DFT results

formula, symmetry, functional, net magnetic moment μ [μ_B/atom]
Zn2ScGaS5, R3m, optB86b-vdW, 0.00